S incorporated on an interfacial Al lattice site in a commensurate Al3Sc(111)/Ru(0001) heterostructure, one solute per 0.87 nm² of interface, lattice-matched at 3:13 surface cells with a 16.1° twist, mismatch strain of 2.7% and 2.7% taken up by Ru / PBEsol (remark: not checked against measurements; an idealized interface, with no sites tried inside the Ru; the two sides sheared, so it depends on the coverage) / lowest segregation energy, referenced to a substitutional site in bulk Al3Sc (negative values favour segregation) -0.95 eV
a-InGaZnO4 cooled at a rate of 270 × 10¹² K/s, O atom (neighbours Ga at 1.93 Å (which has 6 O), Ga at 1.95 Å (5 O), In at 2.18 Å (5 O)), defect-free, melt-quenched sample 1, broadened by 1 eV, energy scale aligned to the experimental peak of ZnO / r2SCAN with a full core hole (remark: such values missed their lab check; a learned potential made the glass) / onset energy of the oxygen K-edge NEXAFS spectrum at the 0.25 Mb level 531.70 eV / spectral centroid Ec of the oxygen K-edge absorption in the range 528 to 548 eV 538.94 eV / location of the 1st of 3 maxima in the O K-edge absorption cross-section 533.6 eV / energy position of oxygen K-edge XANES peak 2 of 3 536.7 eV / hν at O K-edge XAS peak 3 of 3 539.8 eV
reaction 103/5 Mo(s) + Mo(PF3)6(g) → 6 Mo3P(s) + 18/5 MoF5(s) / optB88-vdW//rev-vdW-DF2 (remark: this method missed its lab check, putting depositions too far uphill) / E_elec(products) − E_elec(reactants) -4.53 eV / ΔG at 200 °C with each gas at 1 bar -3.85 eV / ΔG at 300 °C with each gas at 1 bar -3.69 eV / ΔG at 400 °C with each gas at 1 bar -3.54 eV
Cl diffusion along the coincidence interface of Mo(110) with Ti-terminated TiN(111), near-coincidence 14:13 cell, rotated through 0.8°, TiN layer under 0.2% and -2.7% in-plane strain / RPBE (remark: the same calculation in r2SCAN missed its lab check; an idealized interface) / energy of substitutional Cl relative to the lowest-energy Cl configuration there 0.00 eV / Cl interstitial(cy) energy relative to the Cl ground-state configuration there 0.52 eV
single Ru adatom at the triangular-microfacet B-type step edge of Ru(0001), In-substituted at every third edge site / r2SCAN+rVV10 (remark: this method missed its lab check on barriers; the adatom is metastable, as it's lower once it enters or rearranges the surface; functionals disagree on its spin; the slab's magnetism may be an artefact; the added element's arrangement is assumed) / interlayer hopping barrier Ea, upper step edge → lower terrace 0.815 eV / exchange barrier for interlayer transport down the step, measured from the upper-edge site 0.341 eV
alpha-quartz SiO2 (P3_221, trigonal), boron-hydrogen pair (B_Si–H_i), charge state 0 / r2SCAN (remark: such values missed their lab check) / initial-state EB(defective) − EB(pristine) for Si 2p, averaged over 2 atoms 4.1 Å from the defect center 0.15 eV / initial-state chemical shift of the oxygen 1s binding energy for one atom 4.2 Å from the centre of the defect, referenced to the perfect lattice 0.03 eV / initial-state chemical shift of the oxygen 1s binding energy for one atom 5.2 Å from the centre of the defect, referenced to the perfect lattice 0.11 eV
single Mo interstitial in amorphous SiOₓ, x = 1.5, defect charge +1, ensemble average over cells / HSE06 on r2SCAN geometries (remark: not checked against measurements; the glass is a bond-switching model; an electronic state is unsure; a saddle is unconfirmed) / migration barrier over 10 Å from the lowest-energy site 1.78 eV
an O vacancy with added H near the interface of amorphous HfO2 on amorphous InGaZn4O7, 5.4 Å into the amorphous HfO2 from interface 1 / HSE06 (remark: one site in one model) / total spin magnetic moment (q = +1) 0.00 μB / shortest bond length of the H atom, to Hf, charge state +1 2.115 Å / IAO charge of the H atom, charge state +1 -0.35 e
amorphous ternary oxide containing indium and zinc in a mole ratio of 1 to 5, Zn atom (bonded to 4 O at 1.93 to 2.05 Å), pristine structure from quench run 1 / LAK on r2SCAN geometries (remark: such values missed their lab check; a learned potential made the glass) / ⁶⁷Zn quadrupole coupling constant (C_Q) 19.8 MHz
wurtzite-type GaN with zinc substituted on 8.33% and silicon on 8.33% of the cation sites, single-domain (0001) epitaxial film, 0% biaxial strain, alloy modeled by one Ga40Zn4Si4N48 SQS / PBEsol (remark: not checked against measurements) / piezoelectric tensor component e33 0.71 C m⁻² / piezoelectric tensor component e31 -0.44 C m⁻² / piezoelectric tensor component e15 -0.28 C m⁻² / piezoelectric stress constant e31,f of a clamped thin film -0.62 C m⁻²
Mo (Im-3m, cubic), free-standing wire, 0.86 nm across and running along [111],, temperature 300 K, axial current flow, 10 atoms in the 1D unit cell / RPBE on rescaled r2SCAN geometries (remark: not checked against measurements; functionals differ widely on its moments; the k-mesh may miscount a channel) / ballistic conductance 10.6 G₀ / ballistic electrical conductance divided by cross-section area 1.41 ×10¹⁵ S/m² / area-normalized ballistic conductance relative to bulk 1.15 / conductivity ratio σ/σ_bulk assuming equal, constant relaxation times 0.683
W–O bond cleavage in WO2(OH)-OWO2OH (a cluster model of WO3) by OH⁻ in aqueous solution, extra explicit H2O: 6, etchant: 1 mol/L, reaction type: hydrolysis / ωB97M-V/SMD//B3LYP-D4 (remark: this method missed its lab check; the change with temperature is unreliable; the metal has fewer neighbors than in many solids, so may react far more easily than its film; the metal may hold too few waters; ωB97M-V's barriers on metals are below measured ones; forms with a further bridge, which can be much lower, were left out) / Gibbs free energy barrier at 80 °C (largest rise from the reactants or any preceding minimum) 16.4 kJ/mol / base-10 logarithm of the per-bond Eyring rate in s⁻¹ at 80 °C and an etchant concentration of 1 mol L⁻¹ 10.4
amorphous In-Ga-Zn-O (In:Ga:Zn = 5:1:6), Zn atom (with a share of the trapped electrons; neighbours O at 1.91, 2.00 and 2.04 Å; nearest metal In at 2.65 Å; 2.9 Å from the defect) at interstitial H (charge -1; as a hydroxyl; nearest metals Zn at 2.5 Å, In at 2.6 Å, In at 2.6 Å, Ga at 2.7 Å and Zn at 2.9 Å) / HSE06 on r2SCAN geometries (remark: such values missed their lab check; a learned potential made the glass; it may ionize in a larger cell; metals trap two of the electrons, and in HSE06 such forms are almost never as stable as charge +1) / ⁶⁷Zn quadrupole coupling constant (C_Q) -17.4 MHz / EFG asymmetry parameter η 0.34
Si/Ti-terminated Ti5Si3(0001) with one Ti atom 1.1 Å below the surface replaced by I / rev-vdW-DF2 (remark: this method missed its lab check on pure metals; metastable, as a structure with a displaced host atom lies over 1 eV lower) / E_sub (I from HI(g) − ½H2(g), Ti to Ti(s)) 4.12 eV / segregation energy relative to the equivalent site 3.8 Å below the surface (negative if this site is favored) -1.11 eV
hydroxylated (111) surface of MgO with a bridging OH coverage of 13.1 nm⁻², F atom (bonded to 3 Mg of the surface; accepting an H bond from O) of reacted HF (split into F (on Mg) and H2O (with OH from the slab, with no bond to the surface)), at a coverage of 1.09/nm² / r2SCAN ΔSCF on r2SCAN+rVV10 geometries (remark: its lab check passed, but had no case like this; other products may be lower) / BE(F 1s) relative to E_vac of the surface prior to adsorption (single-line experimental calibration) 688.21 eV
gas-phase reaction [GaH2I]2 → 2 GaH2I / a collision-limit estimate on r2SCAN-D4//PBE0-D3(BJ) (remark: not checked against measurements) / common logarithm of an upper bound on the high-pressure-limit rate constant in s⁻¹ at 200 °C 7.2 / common logarithm of an upper bound on the high-pressure-limit rate constant in s⁻¹ at 300 °C 9.0 / common logarithm of an upper bound on the high-pressure-limit rate constant in s⁻¹ at 400 °C 10.3
the gas-phase reaction W2O2F8 → 2 WOF4 / CCSD(T)//PBE0-D3(BJ) (remark: not checked against measurements) / dissociation enthalpy ΔH_diss at 298 K 68.4 kJ/mol
alpha-Al2O3, hafnium-hydrogen pair (Hf_Al–H_i), charge -2, C1 symmetry, local vibrational mode: the 2nd highest of 3 / r2SCAN / change in harmonic wavenumber upon deuteration at the defect's H site -498.3 cm^-1 / harmonic frequency ratio r = ω(H)/ω(D) for deuterium substitution of the defect's hydrogen 1.395
pristine TiN(100), reaction HfCl4 → HfCl3* + Cl* at a full inhibitor layer of trimethoxy(propyl)silane (bound by Si(nPr)(OMe)3 → SiC5H13O2* + CH3O*; 1.7 per nm²), 1.78 nm² supercell / r2SCAN+rVV10 (remark: not checked against measurements) / ΔE_rxn (separated reactants → adsorbed products) -2.74 eV
CH3C(O)CHCCH2–ScSi(010) adsorption system (scandium/silicon surface termination, Miller indices in the c < a < b setting) / RPBE//rev-vdW-DF2 (remark: the same calculation in rev-vdW-DF2 missed its lab check; the program warned about an electronic state) / binding energy to the surface (negative if bound) -2.54 eV / energy of formation from CH4(g), H2O(g) and H2(g) 5.22 eV
gas-phase dissociative ionization e⁻ + SiH3(OSiMe3) → SiH2(OSiMe3) + H⁺ + 2 e⁻ / ωB97M-V//ωB97X-D3(BJ) (remark: not checked against measurements) / Eth (thermochemical, 0 K) 17.41 eV
clean (110) facet of W, MoO2Cl2 adsorbed on a full inhibitor layer of butanethiol (bound by BuSH → C4H9* + S* + ½ H2; 2.7 per nm²), less one molecule per cell,, supercell area 1.48 nm², p_gas = 10 Pa / transition-state theory on rev-vdW-DF2//r2SCAN+rVV10 (remark: not checked against measurements; with estimated vibrations) / log10 of the equilibrium site occupancy (fraction of sites) by the intact molecule at 400 °C, neglecting reactions 0.0
Rh (Fm-3m, cubic), Pt solute–vacancy exchange jump into a neighboring Rh site, d = 2.69 Å, Δ(x, y, z) = (0, 0.5, 0.5) in fractional coordinates / r2SCAN (remark: not checked against measurements) / saddle-point energy relative to the initial state 1.70 eV
amorphous In-Ga-Zn-O (In:Ga:Zn = 1:3:2), Zn atom (bonded to 4 O; to 5 O without the defect; 2.59 Å from the defect) at an O vacancy (charge 0; the missing O was bonded to 2 In, 1 Ga and 1 Zn; nearest metals In at 1.4 Å, Ga at 1.6 Å, In at 2.5 Å, Zn at 2.6 Å and Ga at 3.7 Å) / HSE06 on r2SCAN geometries (remark: such values missed their lab check; a learned potential made the glass) / ⁶⁷Zn quadrupole coupling constant (C_Q) 26.1 MHz
one Al atom filling a single Si vacancy 0.7 Å beneath the Si/Ti-terminated (210) facet of TiSi, axes b < c < a / BEEF-vdW on rescaled rev-vdW-DF2 geometries (remark: the same calculation in rev-vdW-DF2 missed its lab check on pure metals) / Al-for-Si substitution energy vs. solid aluminum and silicon 1.04 eV / segregation energy relative to the equivalent site 5.0 Å below the surface (negative if this site is favored) 0.12 eV
4H-SiC (P63mc), As on Si's site next to a vacancy of C, 4H polytype, charge 0, spin 1/2, on the hexagonal site of Si and the quasi-cubic site of C, about Cs symmetry / DD-PBE0 on HSE06 geometries / total arsenic spin population 0.04 electrons / total carbon spin population 0.30 electrons / total silicon spin population 0.67 electrons
two-atom system of uncharged Li and K in free space, lowest-energy state found, separate α and β spatial orbitals / scalar-relativistic r2SCAN / difference between the numbers of majority- and minority-spin electrons at 2 Å 0.00 / difference between the numbers of majority- and minority-spin electrons at 2.2 Å 0.00 / difference between the numbers of majority- and minority-spin electrons at 2.4 Å 0.00 / difference between the numbers of majority- and minority-spin electrons at 2.6 Å 0.00 / difference between the numbers of majority- and minority-spin electrons at 2.8 Å 0.00
gas-phase dissociative electron attachment e⁻ + Mg(NEtMe)(OH) → Mg(OH) + NEtMe⁻ / ωB97M-V//ωB97X-D3(BJ) (remark: not checked against measurements) / Eth (thermochemical, 0 K) 2.39 eV
AgMo6Se8 (R-3), r2SCAN structure / PBEsol / ρ₀λ product along a (constant mean free path approximation) 36.8 ×10⁻¹⁶ Ω m² / (ρ₀λ)_c, constant mean free path 39.1 ×10⁻¹⁶ Ω m² / ρλ product (constant mean free path, from the direction-averaged conductivity) 37.5 ×10⁻¹⁶ Ω m²
Nb (Im-3m, cubic), free-standing wire, 1.09 nm across and running along [110],, periodic cell containing 24 atoms / RPBE on rescaled r2SCAN geometries (remark: not checked against measurements) / E − E_bulk per atom at 0 K 0.907 eV per atom / excess energy normalized by the nominal surface area at 0 K 2.14 J m⁻²
amorphous In-Ga-Zn-O (In:Ga:Zn = 2:2:1), O atom (bonded to 2 In and 1 Ga; 3.88 Å from the defect) at interstitial H (charge +1; as a hydroxyl; nearest metals Ga at 2.3 Å, Ga at 2.5 Å, Ga at 2.6 Å, In at 2.7 Å and In at 3.5 Å) / HSE06 on r2SCAN geometries (remark: such values missed their lab check; a learned potential made the glass; includes a lasting rearrangement of the glass) / ¹⁷O QCC (C_Q) 6.82 MHz
amorphous Ga-Zn oxide (Ga:Zn = 1:1), Ga atom (bonded to 5 O; 3.44 Å from the defect) at an O vacancy holding one H (charge -1; as H on metal; the missing O was bonded to 3 Ga; nearest metals Ga at 1.8 Å, Ga at 1.9 Å, Ga at 2.3 Å, Zn at 3.1 Å and Zn at 3.2 Å) / HSE06 on r2SCAN geometries (remark: such values missed their lab check; a learned potential made the glass; metals trap two of the electrons, and in HSE06 such forms are almost never as stable as charge +1) / ⁷¹Ga quadrupole coupling C_Q (eQV_zz/h) 15.5 MHz